Relaxed structures from a DFT study of interstitial Al at the 90° Shockley partial in Si (Fd-3m)

They can include metastable forms and reference structures, such as a clean host or a free molecule. Learned potentials proposed many of the starting structures, and made any amorphous part.

The defect in the dipole's cell (AlSi576, charge +1), relaxed in r2SCAN:
577
Lattice="18.8433 -18.9121 -0.0004 21.0148 18.9121 -0.0003 0 0 15.3992" pbc="T T T"
Si 16.469 -12.972 0.043
Si 23.088 -12.991 0.042
Si 18.686 -12.195 0.037
Si 25.26 -12.157 0.035
Si 11.93 -9.842 0.033
Si 14.17 -9.046 -0.002
Si 9.705 -5.787 0.047
Si 30.72 5.798 0.048
Si 32.949 6.671 0.049
Si 26.254 9.057 0.002
Si 28.493 9.857 0.034
Si 15.167 12.177 0.036
Si 21.756 12.21 0.038
Si 17.343 13.002 0.043
Si 23.971 12.996 0.047
Si 21.019 -16.152 0.099
Si 16.652 -15.328 0.081
Si 7.476 -6.656 0.052
Si 9.697 -3.371 0.067
Si 31.765 -2.883 0.127
Si 5.072 -2.749 0.107
Si 35.431 2.83 0.107
Si 8.651 2.897 0.126
Si 30.715 3.377 0.069
Si 4.351 3.569 0.099
Si 17.252 15.357 0.093
Si 23.876 15.356 0.089
Si 19.442 16.135 0.092
Si 38.039 -0.422 0.164
Si 2.493 0.403 0.188
Si 35.793 0.404 0.236
Si 4.748 -0.393 0.258
Al 33.376 1.365 0.412
Si 31.267 -0.613 0.536
Si 9.094 0.619 0.531
Si 11.362 0.629 1.422
Si 29.017 -0.622 1.477
Si 15.742 -0.395 1.688
Si 24.666 0.404 1.699
Si 26.362 -5.93 1.845
Si 26.414 -3.594 1.809
Si 13.148 -3.473 1.822
Si 19.895 -3.54 1.825
Si 28.627 -2.908 1.796
Si 15.447 -2.741 1.816
Si 22.13 -2.735 1.816
Si 22.405 -0.386 1.755
Si 18.003 0.397 1.751
Si 18.283 2.746 1.813
Si 24.962 2.749 1.825
Si 11.778 2.911 1.781
Si 27.261 3.483 1.835
Si 13.992 3.598 1.8
Si 20.518 3.552 1.827
Si 14.054 5.937 1.84
Si 15.299 -9.831 1.927
Si 21.947 -9.844 1.916
Si 28.521 -9.796 1.864
Si 17.53 -9.05 1.916
Si 24.142 -9.039 1.906
Si 30.735 -6.782 1.861
Si 17.558 -6.688 1.874
Si 24.157 -6.697 1.866
Si 13.084 -5.854 1.878
Si 19.791 -5.898 1.865
Si 20.628 5.912 1.866
Si 27.332 5.862 1.884
Si 16.258 6.707 1.863
Si 22.861 6.701 1.877
Si 9.689 6.8 1.858
Si 16.28 9.052 1.905
Si 22.897 9.064 1.918
Si 11.904 9.813 1.864
Si 25.129 9.847 1.93
Si 18.476 9.857 1.916
Si 17.722 -16.145 2.035
Si 19.914 -15.345 2.02
Si 13.097 -12.978 1.987
Si 19.793 -12.991 1.971
Si 15.333 -12.201 1.967
Si 21.99 -12.197 1.961
Si 10.812 -9.025 1.96
Si 10.827 -6.619 1.96
Si 32.913 -5.972 1.967
Si 6.319 -5.887 1.982
Si 32.846 -3.636 2.041
Si 6.248 -3.515 2.019
Si 34.976 -2.742 2.012
Si 8.468 -2.649 2.028
Si 5.445 2.768 2.035
Si 7.573 3.662 2.038
Si 7.511 5.993 1.966
Si 29.591 6.625 1.962
Si 29.609 9.032 1.959
Si 18.441 12.211 1.962
Si 25.108 12.217 1.967
Si 20.641 12.998 1.97
Si 20.544 15.352 2.021
Si 22.739 16.149 2.023
Si 1.427 -0.403 2.109
Si 39.036 0.409 2.108
Si 31.945 2.7 2.076
Si 34.207 3.569 2.06
Si 34.618 -0.379 2.194
Si 5.812 0.421 2.208
Si 8.091 -0.311 2.39
Si 32.257 0.288 2.462
Si 12.375 -0.304 3.416
Si 28.01 0.31 3.458
Si 25.723 -0.4 3.608
Si 14.668 0.407 3.588
Si 29.632 -3.752 3.745
Si 16.549 -3.538 3.748
Si 23.19 -3.532 3.747
Si 18.809 -2.75 3.746
Si 25.411 -2.745 3.727
Si 12.025 -2.646 3.738
Si 19.076 -0.398 3.683
Si 21.33 0.41 3.686
Si 14.997 2.75 3.716
Si 21.602 2.761 3.749
Si 17.218 3.542 3.741
Si 10.777 3.759 3.732
Si 18.64 -9.839 3.846
Si 25.225 -9.826 3.836
Si 27.421 -9.052 3.791
Si 14.169 -9.047 3.85
Si 20.854 -9.048 3.836
Si 14.197 -6.666 3.807
Si 20.88 -6.69 3.795
Si 27.418 -6.733 3.774
Si 29.637 -6.056 3.776
Si 16.451 -5.901 3.794
Si 23.093 -5.889 3.786
Si 28.362 2.65 3.761
Si 23.862 3.549 3.756
Si 17.323 5.898 3.783
Si 23.966 5.911 3.798
Si 10.782 6.064 3.771
Si 13 6.742 3.77
Si 19.536 6.702 3.795
Si 26.221 6.677 3.813
Si 13.001 9.063 3.79
Si 19.57 9.061 3.835
Si 15.197 9.84 3.834
Si 21.785 9.85 3.847
Si 16.574 -15.34 3.944
Si 16.464 -12.983 3.899
Si 23.087 -12.992 3.893
Si 18.679 -12.198 3.889
Si 25.259 -12.159 3.885
Si 11.927 -9.843 3.885
Si 7.476 -6.656 3.901
Si 9.705 -5.787 3.897
Si 9.697 -3.371 3.916
Si 30.711 5.802 3.903
Si 32.943 6.671 3.912
Si 26.253 9.057 3.851
Si 28.493 9.856 3.883
Si 15.166 12.175 3.884
Si 21.756 12.209 3.889
Si 17.335 13.015 3.885
Si 23.97 12.997 3.897
Si 17.235 15.374 3.938
Si 23.875 15.357 3.941
Si 19.418 16.164 3.945
Si 21.02 -16.152 3.953
Si 31.76 -2.893 3.985
Si 5.071 -2.749 3.957
Si 37.944 -0.392 4.029
Si 2.491 0.403 4.042
Si 35.376 2.776 3.983
Si 8.652 2.897 3.976
Si 30.681 3.384 3.974
Si 4.351 3.569 3.951
Si 4.747 -0.394 4.109
Si 35.685 0.423 4.107
Si 9.095 0.619 4.38
Si 31.25 -0.639 4.452
Si 29 -0.633 5.321
Si 11.363 0.629 5.271
Si 15.742 -0.395 5.538
Si 28.62 -2.918 5.647
Si 22.399 -0.386 5.608
Si 18.002 0.397 5.602
Si 24.657 0.406 5.555
Si 11.779 2.911 5.631
Si 13.992 3.598 5.649
Si 28.52 -9.798 5.714
Si 30.734 -6.788 5.711
Si 17.557 -6.69 5.724
Si 24.155 -6.699 5.716
Si 13.084 -5.853 5.728
Si 19.789 -5.9 5.716
Si 26.36 -5.935 5.695
Si 26.409 -3.6 5.66
Si 13.148 -3.473 5.671
Si 19.893 -3.541 5.676
Si 15.447 -2.74 5.667
Si 22.128 -2.736 5.668
Si 18.282 2.746 5.664
Si 24.956 2.75 5.679
Si 27.254 3.485 5.693
Si 20.516 3.553 5.677
Si 14.054 5.936 5.69
Si 20.627 5.912 5.716
Si 27.331 5.865 5.735
Si 16.259 6.706 5.712
Si 22.86 6.701 5.727
Si 9.688 6.798 5.708
Si 11.903 9.808 5.714
Si 13.092 -13.009 5.838
Si 19.791 -12.993 5.82
Si 15.321 -12.206 5.818
Si 21.988 -12.199 5.811
Si 15.295 -9.836 5.779
Si 21.945 -9.846 5.766
Si 17.526 -9.053 5.766
Si 10.812 -9.022 5.812
Si 24.141 -9.041 5.756
Si 10.827 -6.618 5.81
Si 32.913 -5.983 5.816
Si 6.319 -5.887 5.831
Si 7.511 5.992 5.816
Si 29.59 6.632 5.818
Si 29.608 9.037 5.811
Si 16.281 9.05 5.753
Si 22.897 9.064 5.767
Si 25.128 9.847 5.78
Si 18.474 9.861 5.762
Si 18.438 12.218 5.805
Si 25.107 12.218 5.816
Si 20.638 13.005 5.816
Si 17.705 -16.141 5.876
Si 19.902 -15.348 5.868
Si 32.854 -3.652 5.89
Si 6.248 -3.515 5.868
Si 34.98 -2.753 5.879
Si 8.468 -2.649 5.877
Si 39.017 0.411 5.95
Si 31.955 2.661 5.9
Si 5.447 2.768 5.885
Si 34.174 3.533 5.884
Si 7.574 3.661 5.888
Si 20.534 15.36 5.863
Si 22.732 16.151 5.87
Si 1.413 -0.401 5.955
Si 34.607 -0.408 6.049
Si 5.813 0.421 6.056
Si 8.092 -0.312 6.239
Si 32.327 0.326 6.247
Si 12.375 -0.304 7.266
Si 28.016 0.315 7.303
Si 14.668 0.407 7.438
Si 19.075 -0.398 7.535
Si 25.729 -0.399 7.456
Si 21.328 0.411 7.539
Si 27.422 -9.052 7.641
Si 20.88 -6.69 7.645
Si 27.42 -6.733 7.624
Si 29.64 -6.056 7.625
Si 16.45 -5.901 7.644
Si 23.093 -5.888 7.636
Si 29.642 -3.752 7.592
Si 16.548 -3.538 7.598
Si 23.191 -3.532 7.597
Si 18.808 -2.75 7.597
Si 25.412 -2.743 7.577
Si 12.025 -2.646 7.588
Si 28.387 2.656 7.603
Si 14.997 2.751 7.566
Si 21.599 2.762 7.6
Si 17.218 3.542 7.592
Si 23.858 3.55 7.608
Si 10.778 3.758 7.581
Si 17.322 5.899 7.633
Si 23.965 5.912 7.648
Si 10.782 6.063 7.621
Si 13 6.74 7.62
Si 19.536 6.704 7.644
Si 13.002 9.06 7.64
Si 16.459 -12.987 7.747
Si 23.087 -12.992 7.742
Si 18.675 -12.2 7.738
Si 25.259 -12.159 7.734
Si 11.929 -9.845 7.735
Si 18.638 -9.841 7.696
Si 25.225 -9.826 7.685
Si 14.169 -9.046 7.699
Si 20.853 -9.049 7.686
Si 14.197 -6.666 7.657
Si 9.705 -5.786 7.746
Si 26.22 6.678 7.664
Si 19.568 9.063 7.683
Si 26.253 9.059 7.701
Si 15.199 9.833 7.683
Si 21.784 9.852 7.695
Si 28.491 9.861 7.733
Si 15.169 12.165 7.732
Si 21.754 12.212 7.735
Si 17.34 13.004 7.739
Si 23.969 12.998 7.745
Si 21.017 -16.152 7.798
Si 16.559 -15.346 7.789
Si 7.475 -6.653 7.75
Si 9.697 -3.371 7.766
Si 31.768 -2.886 7.824
Si 5.07 -2.75 7.805
Si 35.362 2.76 7.813
Si 8.654 2.896 7.825
Si 30.719 3.385 7.782
Si 4.349 3.568 7.798
Si 30.716 5.8 7.752
Si 32.947 6.669 7.756
Si 17.242 15.357 7.792
Si 23.873 15.357 7.787
Si 19.419 16.162 7.795
Si 37.947 -0.393 7.881
Si 2.488 0.403 7.884
Si 35.688 0.404 7.947
Si 4.745 -0.394 7.955
Si 31.324 -0.609 8.232
Si 9.096 0.619 8.229
Si 29.057 -0.62 9.14
Si 11.363 0.629 9.121
Si 15.741 -0.394 9.389
Si 24.662 0.407 9.403
Si 26.366 -5.926 9.544
Si 26.424 -3.588 9.507
Si 13.148 -3.472 9.522
Si 19.894 -3.54 9.526
Si 28.639 -2.903 9.49
Si 15.447 -2.74 9.517
Si 22.129 -2.735 9.518
Si 22.403 -0.385 9.458
Si 18.002 0.398 9.453
Si 18.281 2.747 9.514
Si 24.963 2.752 9.525
Si 11.779 2.911 9.481
Si 27.264 3.486 9.532
Si 13.992 3.598 9.5
Si 20.515 3.554 9.528
Si 14.054 5.936 9.54
Si 15.295 -9.836 9.628
Si 21.947 -9.843 9.615
Si 28.52 -9.799 9.563
Si 17.527 -9.053 9.615
Si 24.143 -9.038 9.605
Si 30.735 -6.79 9.56
Si 17.557 -6.69 9.574
Si 24.16 -6.694 9.565
Si 13.084 -5.853 9.578
Si 19.789 -5.9 9.566
Si 20.627 5.913 9.565
Si 27.334 5.866 9.584
Si 16.258 6.706 9.564
Si 22.86 6.702 9.577
Si 9.689 6.798 9.557
Si 16.28 9.05 9.605
Si 22.896 9.064 9.616
Si 11.904 9.807 9.563
Si 25.128 9.848 9.63
Si 18.476 9.856 9.614
Si 17.707 -16.141 9.716
Si 19.903 -15.347 9.713
Si 13.094 -13.012 9.683
Si 19.792 -12.992 9.667
Si 15.321 -12.206 9.665
Si 21.989 -12.197 9.66
Si 10.812 -9.021 9.659
Si 10.827 -6.617 9.659
Si 32.916 -5.989 9.661
Si 6.319 -5.887 9.681
Si 32.859 -3.66 9.725
Si 6.248 -3.515 9.717
Si 34.986 -2.76 9.728
Si 8.468 -2.649 9.726
Si 31.959 2.663 9.736
Si 5.449 2.768 9.731
Si 34.181 3.529 9.723
Si 7.575 3.661 9.736
Si 7.511 5.992 9.665
Si 29.59 6.637 9.66
Si 29.607 9.04 9.659
Si 18.441 12.21 9.656
Si 25.107 12.218 9.665
Si 20.64 13.002 9.666
Si 20.539 15.357 9.709
Si 22.736 16.15 9.719
Si 1.423 -0.401 9.802
Si 39.032 0.412 9.792
Si 34.626 -0.414 9.897
Si 5.814 0.421 9.902
Si 8.092 -0.312 10.088
Si 32.348 0.326 10.076
Si 12.374 -0.304 11.116
Si 28.042 0.315 11.135
Si 25.746 -0.397 11.299
Si 14.667 0.407 11.288
Si 29.638 -3.758 11.439
Si 16.549 -3.538 11.448
Si 23.196 -3.529 11.445
Si 18.809 -2.749 11.447
Si 25.418 -2.74 11.423
Si 12.025 -2.646 11.438
Si 19.077 -0.398 11.384
Si 21.331 0.411 11.388
Si 28.39 2.658 11.449
Si 14.997 2.751 11.417
Si 21.603 2.762 11.449
Si 17.217 3.542 11.443
Si 10.777 3.759 11.432
Si 18.641 -9.839 11.545
Si 25.225 -9.825 11.535
Si 27.422 -9.052 11.49
Si 14.169 -9.046 11.548
Si 20.855 -9.047 11.535
Si 14.197 -6.665 11.507
Si 20.882 -6.689 11.495
Si 27.419 -6.733 11.472
Si 29.638 -6.061 11.473
Si 16.451 -5.9 11.493
Si 23.096 -5.886 11.485
Si 23.864 3.55 11.455
Si 17.322 5.899 11.484
Si 23.967 5.913 11.498
Si 10.781 6.064 11.471
Si 13 6.742 11.47
Si 19.536 6.703 11.495
Si 26.222 6.677 11.513
Si 13.002 9.062 11.491
Si 19.569 9.061 11.535
Si 15.198 9.838 11.535
Si 21.786 9.849 11.545
Si 21.025 -16.152 11.641
Si 16.572 -15.342 11.632
Si 16.465 -12.984 11.593
Si 23.089 -12.991 11.59
Si 18.679 -12.198 11.586
Si 25.26 -12.158 11.584
Si 11.929 -9.843 11.583
Si 7.475 -6.655 11.601
Si 9.705 -5.786 11.596
Si 9.697 -3.371 11.616
Si 30.714 3.4 11.609
Si 4.355 3.569 11.645
Si 30.715 5.811 11.594
Si 32.946 6.672 11.598
Si 26.254 9.058 11.551
Si 28.492 9.858 11.584
Si 15.168 12.172 11.585
Si 21.757 12.208 11.583
Si 17.342 13.001 11.589
Si 23.972 12.996 11.595
Si 17.248 15.353 11.638
Si 23.877 15.356 11.635
Si 19.426 16.157 11.643
Si 31.773 -2.916 11.661
Si 5.073 -2.75 11.654
Si 37.969 -0.397 11.721
Si 2.5 0.404 11.729
Si 35.378 2.761 11.651
Si 8.652 2.897 11.675
Si 4.752 -0.393 11.803
Si 35.72 0.41 11.781
Si 31.297 -0.647 12.014
Si 9.094 0.619 12.08
Si 29.051 -0.618 12.996
Si 11.362 0.629 12.971
Si 15.741 -0.395 13.238
Si 24.673 0.405 13.248
Si 28.64 -2.902 13.338
Si 22.41 -0.385 13.305
Si 18.002 0.397 13.302
Si 11.778 2.911 13.331
Si 13.991 3.598 13.35
Si 28.521 -9.796 13.413
Si 30.736 -6.783 13.411
Si 17.558 -6.69 13.423
Si 24.161 -6.693 13.415
Si 13.084 -5.853 13.427
Si 19.79 -5.899 13.415
Si 26.367 -5.925 13.393
Si 26.424 -3.587 13.355
Si 13.147 -3.472 13.371
Si 19.896 -3.54 13.375
Si 15.447 -2.74 13.366
Si 22.131 -2.734 13.366
Si 18.282 2.746 13.364
Si 24.966 2.75 13.373
Si 27.267 3.483 13.381
Si 20.517 3.553 13.377
Si 14.053 5.937 13.391
Si 20.628 5.912 13.416
Si 27.335 5.863 13.434
Si 16.258 6.707 13.414
Si 22.861 6.702 13.427
Si 9.689 6.8 13.408
Si 11.905 9.812 13.414
Si 17.732 -16.143 13.548
Si 13.092 -13.004 13.528
Si 19.796 -12.99 13.516
Si 15.324 -12.208 13.51
Si 21.992 -12.195 13.51
Si 15.295 -9.836 13.477
Si 21.949 -9.842 13.465
Si 17.528 -9.053 13.465
Si 10.813 -9.022 13.508
Si 24.145 -9.036 13.455
Si 10.827 -6.618 13.509
Si 32.915 -5.974 13.515
Si 6.319 -5.887 13.531
Si 7.511 5.993 13.515
Si 29.593 6.631 13.511
Si 29.609 9.036 13.511
Si 16.28 9.052 13.456
Si 22.897 9.064 13.467
Si 25.129 9.847 13.48
Si 18.476 9.856 13.465
Si 18.442 12.211 13.508
Si 25.108 12.217 13.516
Si 20.644 12.995 13.514
Si 19.921 -15.344 13.558
Si 32.857 -3.639 13.588
Si 6.248 -3.515 13.568
Si 34.999 -2.766 13.578
Si 8.468 -2.649 13.577
Si 1.44 -0.403 13.648
Si 39.056 0.413 13.625
Si 31.957 2.65 13.569
Si 5.446 2.768 13.583
Si 34.191 3.535 13.558
Si 7.573 3.661 13.588
Si 20.547 15.348 13.553
Si 22.742 16.148 13.568
Si 34.656 -0.414 13.722
Si 5.812 0.421 13.756
Si 8.091 -0.311 13.939
Si 32.301 0.277 13.864
Si 12.374 -0.304 14.966
Si 28.041 0.311 14.996
Si 14.667 0.407 15.138
Si 19.078 -0.398 15.232
Si 25.744 -0.399 15.151
Si 21.333 0.41 15.235
Si 27.423 -9.049 15.34
Si 20.882 -6.688 15.344
Si 27.421 -6.728 15.323
Si 29.64 -6.049 15.324
Si 16.451 -5.9 15.343
Si 23.096 -5.886 15.335
Si 29.637 -3.743 15.292
Si 16.549 -3.538 15.297
Si 23.196 -3.53 15.295
Si 18.81 -2.749 15.295
Si 25.418 -2.742 15.273
Si 12.025 -2.646 15.288
Si 28.383 2.654 15.303
Si 14.997 2.751 15.266
Si 21.604 2.761 15.298
Si 17.218 3.542 15.292
Si 23.865 3.549 15.303
Si 10.777 3.759 15.282
Si 17.323 5.899 15.333
Si 23.967 5.911 15.347
Si 10.782 6.064 15.321
Si 13 6.743 15.32
Si 19.536 6.702 15.345
Si 13.002 9.064 15.341
Si 18.642 -9.835 15.395
Si 25.226 -9.824 15.385
Si 20.857 -9.045 15.385
Si 14.197 -6.665 15.356
Si 26.222 6.676 15.362
Si 19.57 9.061 15.385
Si 15.197 9.841 15.385
Si 21.785 9.851 15.397
